crystal  system  method  remark  result
amorphous InGaZnO4 of low density (5.53 g/cm³)  In atom (neighbours O at 2.06, 2.07, 2.13, 2.20 and 2.40 Å; nearest metal Ga at 3.14 Å; 5.38 Å from the defect) at an O vacancy holding one H (charge 0; as H on metal; the missing O was bonded to 1 In, 1 Ga and 2 Zn; nearest metals Ga at 1.9 Å, Zn at 2.0 Å, In at 2.2 Å, Zn at 2.7 Å and Ga at 3.5 Å)  r²SCAN  a learned potential made the glass; it may ionize in a larger cell; this form is never the stable one in HSE06  s contribution to the local spin moment in the PAW sphere 0.006 electrons; α minus β p-electron population in the atom's PAW sphere 0.001 electrons; l = 2 spin population in the atom's PAW augmentation sphere 0.000 electrons
amorphous In-Ga-Zn oxide (In:Ga:Zn = 1:3:6)  Ga atom (neighbours O at 1.81, 1.84, 1.87 and 1.88 Å; nearest metal Zn at 2.89 Å; 2.83 Å from the defect) at interstitial H (charge 0; as H on metal; nearest metals Zn at 1.7 Å, Zn at 1.7 Å, Ga at 2.8 Å, Zn at 2.8 Å and Zn at 3.1 Å)  LAK on r2SCAN geometries  a learned potential made the glass; the structure isn't a minimum in HSE06; this form is never the stable one in HSE06  s contribution to the local spin moment in the PAW sphere -0.002 electrons; α minus β p-electron population in the atom's PAW sphere -0.003 electrons; l = 2 spin population in the atom's PAW augmentation sphere 0.001 electrons
non-crystalline In–Ga–Zn oxide with [In]:[Ga]:[Zn] = 3:2:1  Ga atom (neighbours O at 1.84, 1.84 and 1.88 Å; nearest metal Ga at 3.03 Å; 1.98 Å from the defect) with the most spin in its sphere at an O vacancy (charge +1; the missing O was bonded to 2 In, 1 Ga and 1 Zn; nearest metals Ga at 2.0 Å, Zn at 2.5 Å, In at 2.7 Å, In at 3.1 Å and In at 3.6 Å)  r²SCAN  a learned potential made the glass; it may ionize in a larger cell; this form is never the stable one in HSE06  s contribution to the local spin moment in the PAW sphere 0.102 electrons; α minus β p-electron population in the atom's PAW sphere 0.097 electrons; l = 2 spin population in the atom's PAW augmentation sphere 0.007 electrons
amorphous GaZnO_x (Ga/Zn = 5/1)  O atom (neighbours Ga at 1.86 Å (which has 4 O), Ga at 1.93 Å (4 O), Zn at 2.11 Å (4 O); 2.71 Å from the defect) at an O vacancy (charge +1; the missing O was bonded to 3 Ga; nearest metals Ga at 1.9 Å, Ga at 2.1 Å, Ga at 2.2 Å, Zn at 2.9 Å and Ga at 3.0 Å)  LAK on r2SCAN geometries  a learned potential made the glass; it may ionize in a larger cell; this form is never the stable one in HSE06  s contribution to the local spin moment in the PAW sphere 0.015 electrons; α minus β p-electron population in the atom's PAW sphere 0.049 electrons
amorphous InZnO_x (In/Zn = 1/2)  O atom (neighbours Zn at 1.98 Å (which has 4 O), Zn at 2.01 Å (4 O), In at 2.15 Å (5 O), In at 2.33 Å (4 O); 3.18 Å from the defect) at an O vacancy (charge +1; the missing O was bonded to 1 In and 3 Zn; nearest metals Zn at 1.9 Å, Zn at 2.5 Å, In at 2.5 Å, Zn at 2.7 Å and Zn at 3.0 Å)  r²SCAN  a learned potential made the glass; this form is never the stable one in HSE06  s contribution to the local spin moment in the PAW sphere 0.009 electrons; α minus β p-electron population in the atom's PAW sphere 0.095 electrons
amorphous In-Ga-Zn oxide (In:Ga:Zn = 2:3:1)  In atom (neighbours O at 2.01, 2.08 and 2.10 Å; nearest metal In at 3.16 Å; 1.67 Å from the defect) with the most spin in its sphere at an O vacancy (charge +1; the missing O was bonded to 3 In; nearest metals In at 1.7 Å, In at 2.2 Å, In at 2.3 Å, Ga at 3.1 Å and Zn at 3.4 Å)  LAK on r2SCAN geometries  a learned potential made the glass; this form is never the stable one in HSE06  s contribution to the local spin moment in the PAW sphere 0.096 electrons; α minus β p-electron population in the atom's PAW sphere 0.080 electrons; l = 2 spin population in the atom's PAW augmentation sphere 0.005 electrons
amorphous InZnO_x (In/Zn = 1/3)  In atom (neighbours O at 2.04, 2.07, 2.08 and 2.10 Å; nearest metal Zn at 3.10 Å; 2.45 Å from the defect) at an O vacancy (charge +1; the missing O was bonded to 2 In and 2 Zn; nearest metals Zn at 1.8 Å, Zn at 2.3 Å, In at 2.4 Å, In at 2.6 Å and Zn at 2.8 Å)  LAK on r2SCAN geometries  a learned potential made the glass; it may ionize in a larger cell; this form is never the stable one in HSE06  s contribution to the local spin moment in the PAW sphere 0.004 electrons; α minus β p-electron population in the atom's PAW sphere -0.001 electrons; l = 2 spin population in the atom's PAW augmentation sphere 0.002 electrons
amorphous GaZnO_x (Ga/Zn = 1/5)  Zn atom (neighbours O at 1.78, 1.81 and 2.46 Å; nearest metal Zn at 2.83 Å; 2.32 Å from the defect) at an O vacancy (charge +1; the missing O was bonded to 1 Ga and 2 Zn; nearest metals Ga at 1.7 Å, Zn at 1.9 Å, Zn at 2.3 Å, Zn at 3.3 Å and Zn at 3.6 Å)  HSE06 on r2SCAN geometries  a learned potential made the glass; the structure isn't a minimum in HSE06; this form is never the stable one in HSE06  s contribution to the local spin moment in the PAW sphere -0.003 electrons; α minus β p-electron population in the atom's PAW sphere 0.002 electrons; l = 2 spin population in the atom's PAW augmentation sphere 0.010 electrons
amorphous InZnO_x (In/Zn = 2/1)  Zn atom (neighbours O at 1.93, 2.01, 2.03, 2.11 and 2.38 Å; H at 1.89 Å; nearest metal Zn at 2.76 Å; 1.89 Å from the defect) at interstitial H (charge 0; as H on metal; nearest metals Zn at 1.8 Å, Zn at 1.9 Å, Zn at 2.4 Å, In at 2.6 Å and In at 2.9 Å)  r²SCAN  a learned potential made the glass; the structure isn't a minimum in HSE06; this form is never the stable one in HSE06  s contribution to the local spin moment in the PAW sphere -0.007 electrons; α minus β p-electron population in the atom's PAW sphere -0.001 electrons; l = 2 spin population in the atom's PAW augmentation sphere 0.053 electrons
amorphous InGaO_x (In/Ga = 1/1)  Ga atom (neighbours O at 1.85, 1.86 and 1.87 Å; nearest metal In at 3.02 Å; 1.77 Å from the defect) with the most spin in its sphere at an O vacancy holding one H (charge 0; as H on metal; the missing O was bonded to 3 Ga; nearest metals Ga at 1.8 Å, In at 2.0 Å, Ga at 2.7 Å, Ga at 3.3 Å and Ga at 3.4 Å)  HSE06 on r2SCAN geometries  a learned potential made the glass; this form is never the stable one in HSE06  s contribution to the local spin moment in the PAW sphere 0.080 electrons; α minus β p-electron population in the atom's PAW sphere 0.107 electrons; l = 2 spin population in the atom's PAW augmentation sphere 0.009 electrons
amorphous Ga-Zn oxide (Ga:Zn = 2:1)  O atom (neighbours Ga at 1.80 Å (which has 4 O), Ga at 1.94 Å (5 O), Ga at 1.97 Å (3 O); 2.9 Å from the defect) at an O vacancy holding one H (charge 0; as H on metal; the missing O was bonded to 2 Ga and 2 Zn; nearest metals Ga at 1.9 Å, Zn at 2.1 Å, Ga at 2.1 Å, Zn at 3.2 Å and Ga at 3.2 Å)  r²SCAN  a learned potential made the glass; this form is never the stable one in HSE06  s contribution to the local spin moment in the PAW sphere 0.004 electrons; α minus β p-electron population in the atom's PAW sphere 0.047 electrons
amorphous Ga2O3  Ga atom (neighbours O at 1.86, 1.91, 1.91 and 1.92 Å; nearest metal Ga at 2.82 Å; 1.78 Å from the defect) at an O vacancy holding one H (charge 0; as H on metal; the missing O was bonded to 3 Ga; nearest metals Ga at 1.4 Å, Ga at 1.8 Å, Ga at 2.6 Å, Ga at 3.4 Å and Ga at 3.5 Å)  LAK on r2SCAN geometries  a learned potential made the glass; this form is never the stable one in HSE06  s contribution to the local spin moment in the PAW sphere 0.017 electrons; α minus β p-electron population in the atom's PAW sphere 0.030 electrons; l = 2 spin population in the atom's PAW augmentation sphere 0.019 electrons
non-crystalline In–Ga–Zn oxide with [In]:[Ga]:[Zn] = 1:2:1  Zn atom (neighbours O at 1.91, 1.92 and 2.09 Å; nearest metal Zn at 2.92 Å; 1.76 Å from the defect) at an O vacancy (charge +1; the missing O was bonded to 1 Ga and 3 Zn; nearest metals Zn at 1.8 Å, Zn at 1.8 Å, Zn at 2.1 Å, Ga at 2.7 Å and In at 3.5 Å)  HSE06 on r2SCAN geometries  a learned potential made the glass; it may ionize in a larger cell; this form is never the stable one in HSE06  s contribution to the local spin moment in the PAW sphere 0.050 electrons; α minus β p-electron population in the atom's PAW sphere 0.044 electrons; l = 2 spin population in the atom's PAW augmentation sphere 0.004 electrons
amorphous GaZnO_x (Ga/Zn = 1/1)  Zn atom (neighbours O at 1.94, 1.98, 2.06 and 2.10 Å; nearest metal Zn at 2.60 Å; 4.74 Å from the defect) at an O vacancy (charge +1; the missing O was bonded to 1 Ga and 2 Zn; nearest metals Ga at 1.8 Å, Zn at 2.1 Å, Zn at 2.2 Å, Ga at 2.9 Å and Ga at 3.3 Å)  HSE06 on r2SCAN geometries  a learned potential made the glass; this form is never the stable one in HSE06  s contribution to the local spin moment in the PAW sphere 0.002 electrons; α minus β p-electron population in the atom's PAW sphere 0.001 electrons; l = 2 spin population in the atom's PAW augmentation sphere 0.001 electrons
non-crystalline In–Ga–Zn oxide with [In]:[Ga]:[Zn] = 2:1:1  In atom (neighbours O at 2.05, 2.06, 2.07, 2.12 and 2.48 Å; nearest metal Ga at 3.09 Å; 2.77 Å from the defect) at interstitial H (charge 0; as H on metal; nearest metals Zn at 1.7 Å, In at 2.1 Å, Zn at 2.6 Å, In at 2.8 Å and In at 3.0 Å)  r²SCAN  a learned potential made the glass; the structure isn't a minimum in HSE06; this form is never the stable one in HSE06  s contribution to the local spin moment in the PAW sphere -0.001 electrons; α minus β p-electron population in the atom's PAW sphere -0.002 electrons; l = 2 spin population in the atom's PAW augmentation sphere -0.001 electrons
non-crystalline In–Ga–Zn oxide with [In]:[Ga]:[Zn] = 1:1:4  H atom (neighbours Zn at 1.83 Å (which has 4 O), Zn at 2.09 Å (4 O); nearest O at 2.21 and 2.30 Å) with the most spin in its sphere at interstitial H (charge 0; as H on metal; nearest metals Zn at 1.8 Å, Zn at 2.1 Å, Ga at 2.4 Å, Zn at 2.4 Å and Zn at 2.9 Å)  HSE06 on r2SCAN geometries  a learned potential made the glass; this form is never the stable one in HSE06  s contribution to the local spin moment in the PAW sphere 0.276 electrons
amorphous In-Ga-Zn oxide (In:Ga:Zn = 4:1:1)  O atom (neighbours In at 2.11 Å (which has 5 O), In at 2.15 Å (5 O), In at 2.19 Å (6 O); 2.65 Å from the defect) at an O vacancy holding one H (charge 0; as H on metal; the missing O was bonded to 3 In and 1 Zn; nearest metals In at 1.9 Å, Ga at 1.9 Å, In at 2.5 Å, In at 3.0 Å and Zn at 3.0 Å)  LAK on r2SCAN geometries  a learned potential made the glass; the structure isn't a minimum in HSE06; it may ionize in a larger cell; this form is never the stable one in HSE06  s contribution to the local spin moment in the PAW sphere 0.004 electrons; α minus β p-electron population in the atom's PAW sphere 0.073 electrons
non-crystalline In–Ga–Zn oxide with [In]:[Ga]:[Zn] = 1:4:1  In atom (neighbours O at 2.08, 2.10, 2.13, 2.15 and 2.26 Å; nearest metal Ga at 3.10 Å; 6.3 Å from the defect) at an O vacancy holding one H (charge 0; as H on metal; the missing O was bonded to 3 Ga; nearest metals Ga at 1.8 Å, Ga at 2.0 Å, Ga at 2.3 Å, In at 2.9 Å and Zn at 3.1 Å)  r²SCAN  a learned potential made the glass; the structure isn't a minimum in HSE06; this form is never the stable one in HSE06  s contribution to the local spin moment in the PAW sphere 0.002 electrons; α minus β p-electron population in the atom's PAW sphere 0.001 electrons; l = 2 spin population in the atom's PAW augmentation sphere 0.000 electrons
non-crystalline In–Ga–Zn oxide with [In]:[Ga]:[Zn] = 3:1:2  In atom (neighbours O at 2.05, 2.08, 2.14, 2.17 and 2.19 Å; nearest metal In at 3.36 Å; 5.17 Å from the defect) at an O vacancy (charge +1; the missing O was bonded to 1 In, 1 Ga and 2 Zn; nearest metals Ga at 1.8 Å, In at 2.0 Å, Zn at 2.6 Å, Zn at 2.8 Å and Zn at 2.9 Å)  LAK on r2SCAN geometries  a learned potential made the glass; the structure isn't a minimum in HSE06; this form is never the stable one in HSE06  s contribution to the local spin moment in the PAW sphere 0.002 electrons; α minus β p-electron population in the atom's PAW sphere 0.002 electrons; l = 2 spin population in the atom's PAW augmentation sphere 0.001 electrons
amorphous InZnO_x (In/Zn = 1/1)  In atom (neighbours O at 2.08, 2.12, 2.15, 2.20 and 2.23 Å; H at 2.22 Å; nearest metal Zn at 2.93 Å; 2.22 Å from the defect) at interstitial H (charge 0; as H on metal; nearest metals Zn at 1.7 Å, In at 2.2 Å, Zn at 2.3 Å, In at 2.6 Å and Zn at 2.9 Å)  LAK on r2SCAN geometries  a learned potential made the glass; the structure isn't a minimum in HSE06; this form is never the stable one in HSE06  s contribution to the local spin moment in the PAW sphere -0.005 electrons; α minus β p-electron population in the atom's PAW sphere -0.002 electrons; l = 2 spin population in the atom's PAW augmentation sphere 0.008 electrons
non-crystalline In–Ga–Zn oxide with [In]:[Ga]:[Zn] = 1:3:2  Zn atom (neighbours O at 1.90, 1.94 and 2.06 Å; H at 1.62 Å; nearest metal Ga at 2.99 Å; 1.62 Å from the defect) at interstitial H (charge 0; as H on metal; nearest metals Zn at 1.6 Å, In at 2.2 Å, Ga at 2.5 Å, Ga at 3.1 Å and Ga at 3.2 Å)  LAK on r2SCAN geometries  a learned potential made the glass; the structure isn't a minimum in HSE06; this form is never the stable one in HSE06  s contribution to the local spin moment in the PAW sphere 0.005 electrons; α minus β p-electron population in the atom's PAW sphere 0.013 electrons; l = 2 spin population in the atom's PAW augmentation sphere 0.026 electrons
amorphous In-Ga-Zn oxide (In:Ga:Zn = 5:1:6)  O atom (neighbours Zn at 1.97 Å (which has 3 O), In at 2.12 Å (5 O), Zn at 2.14 Å (5 O), Zn at 2.14 Å (4 O); 2.59 Å from the defect) at interstitial H (charge 0; as H on metal; nearest metals Zn at 1.7 Å, Zn at 1.7 Å, In at 3.0 Å, Ga at 3.3 Å and Zn at 3.7 Å)  HSE06 on r2SCAN geometries  a learned potential made the glass; the structure isn't a minimum in HSE06; this form is never the stable one in HSE06  s contribution to the local spin moment in the PAW sphere 0.005 electrons; α minus β p-electron population in the atom's PAW sphere 0.148 electrons
amorphous GaZnO_x (Ga/Zn = 1/2)  O atom (neighbours Ga at 1.84 Å (which has 4 O), Zn at 1.93 Å (3 O), Zn at 2.14 Å (4 O); 2.18 Å from the defect) at an O vacancy holding one H (charge 0; as H on metal; the missing O was bonded to 1 Ga and 2 Zn; nearest metals Ga at 1.8 Å, Zn at 1.9 Å, Zn at 2.1 Å, Zn at 3.0 Å and Ga at 3.4 Å)  LAK on r2SCAN geometries  a learned potential made the glass; this form is never the stable one in HSE06  s contribution to the local spin moment in the PAW sphere 0.004 electrons; α minus β p-electron population in the atom's PAW sphere 0.055 electrons
amorphous In-Ga-Zn oxide (In:Ga:Zn = 5:1:3)  In atom (neighbours O at 2.07, 2.07, 2.09 and 2.17 Å; nearest metal Zn at 3.00 Å; 1.93 Å from the defect) at an O vacancy (charge +1; the missing O was bonded to 4 In; nearest metals In at 1.9 Å, In at 2.1 Å, In at 2.1 Å, In at 2.5 Å and Zn at 3.2 Å)  r²SCAN  a learned potential made the glass; the structure isn't a minimum in HSE06; it may ionize in a larger cell; this form is never the stable one in HSE06  s contribution to the local spin moment in the PAW sphere 0.026 electrons; α minus β p-electron population in the atom's PAW sphere 0.023 electrons; l = 2 spin population in the atom's PAW augmentation sphere 0.008 electrons
amorphous InGaO_x (In/Ga = 3/1)  In atom (neighbours O at 2.07, 2.13, 2.15, 2.21, 2.27 and 2.43 Å; nearest metal Ga at 2.94 Å; 4.46 Å from the defect) at an O vacancy holding one H (charge 0; as H on metal; the missing O was bonded to 2 In and 1 Ga; nearest metals In at 2.0 Å, In at 2.1 Å, In at 3.4 Å, In at 3.5 Å and In at 3.7 Å)  HSE06 on r2SCAN geometries  a learned potential made the glass; this form is never the stable one in HSE06  s contribution to the local spin moment in the PAW sphere 0.001 electrons; α minus β p-electron population in the atom's PAW sphere 0.000 electrons; l = 2 spin population in the atom's PAW augmentation sphere 0.001 electrons
non-crystalline In–Ga–Zn oxide with [In]:[Ga]:[Zn] = 1:1:2  O atom (neighbours In at 2.07 Å (which has 3 O), In at 2.08 Å (6 O), In at 2.13 Å (6 O); 3.4 Å from the defect) at an O vacancy holding one H (charge 0; as H on metal; the missing O was bonded to 3 In and 1 Zn; nearest metals Zn at 1.9 Å, In at 2.2 Å, In at 2.8 Å, In at 3.4 Å and Zn at 3.8 Å)  LAK on r2SCAN geometries  a learned potential made the glass; this form is never the stable one in HSE06  s contribution to the local spin moment in the PAW sphere 0.007 electrons; α minus β p-electron population in the atom's PAW sphere 0.092 electrons